tetragonal Hf5Te4 (space group I4/m), Pt_Hf defect (12-fold site), dopant: Pt, 10% / DFT-PBEsol / density of states within about 0.4 eV of the Fermi energy: 0.550 states/eV per atom
rhombohedral tin ditelluride (SnTe2) (space group R-3m) / HSE06+D3(BJ) / density of states within about 0.2 eV of the Fermi energy: 0.380 states/eV per atom
cubic Cd2AgCe (110) (space group Fm-3m), 5.0 Å thick film / r2SCAN+SOC / total magnetic moment per atom: 0.27 μB/atom
CoIn6Bi2 (space group P-62m), (10-10) surface, 6.9 Å film / DFT-PBEsol / E_vac − E_F: 4.20 eV
Pd2GeSi (space group P4mm) / HISS / density of states within about 0.2 eV of the Fermi energy: 0.202 states/eV per atom / Fermi velocity averaged over the Fermi surface: 9.138 10⁵ m/s
SbAt3 (space group R-3), sheet, 1 layer / optB88-vdW / ionisation energy: 5.99 eV
trigonal AlIn3Sc2N6 (space group P31m) / DFT-HSE06 / theoretical largest gap near E_F: 2.505 eV / theoretical HOMO-LUMO gap: 2.505 eV
Ca6CuPtAu (space group P312) / OFR2 / density of states within about 0.4 eV of the Fermi energy: 0.572 states/eV per atom
triclinic PbSnCd2PAs3 (space group P1) / DFT-r2SCAN / mean interatomic distance between lead and its 4 nearest neighbouring atoms: 2.697 Å
monoclinic Al6CuNi3Pt2 (space group Cm), Ga_Pt defect (next to 8 Al, 1 Cu, 4 Ni and 1 Pt), 1/6 substitution / DFT (LDA) / density of states within about 0.4 eV of the Fermi energy: 0.281 states/eV per atom
Zn3Al2Si3N8 (space group Pm) / DFT-HSE06 / density of states within about 0.4 eV of the Fermi energy: 0.060 states/eV per atom
orthorhombic La4Te7 (space group Cmm2) / HISS / density of states within about 0.4 eV of the Fermi energy: 0.121 states/eV per atom
monoclinic Al4Cu3Ag2Ti (space group Cm), Li_Ag defect (13-fold site), 1/6 substitution / DFT-HSE06 / density of states within about 0.4 eV of the Fermi energy: 0.357 states/eV per atom
tetragonal In2PBi (space group I-42d) / r2SCAN+SOC / formation energy from the elements: -0.18 eV/atom
monoclinic HfLi2K2Se4 (010) (space group C2/m), 8.0 Å thick film / DFT-PBEsol / surface energy γ: 0.44 J/m2
double perovskite MoLa2LiO6, Vac_La[0] defect, 40-atom supercell, elemental reference states / DFT-r2SCAN / energy of formation: 5.47 eV